Calculated properties

KNiPaO4 (Imma, no. 74) was studied in r²SCAN+U, where its volume equals 15.2 Å³ per atom.

Within r²SCAN, Ti5Ta2Nb4 (C2/m, no. 12) (remark: metallic, and in good metals electrons carry most of the heat) is found to have a bulk over shear modulus of 4.45, a longitudinal sound speed of 4.56 km/s, a transverse sound speed of 1.89 km/s, a mean sound speed of 2.14 km/s, a Debye temperature of 245 K and a minimum lattice thermal conductivity of 0.68 W/(m K).